First-principles data

[RPBE ΔSCF on r2SCAN+rVV10 geometries] clean Cu(111), Ge atom (in Br2Ge; bonded to 2 Br, and to 3 Cu of the surface) of reacted GeBr4 (split into Br2Ge (on Cu) and 2 × Br (on Cu)), coverage 1.14 per nm² (remark: not checked against measurements; a 3p hole stands in for the 3d one; other products may be lower): Ge 3d5/2 binding energy shift relative to Ge bonded to 4 Br in gas-phase GeBr4, with the work function of the adsorbate-free surface added = -4.35 eV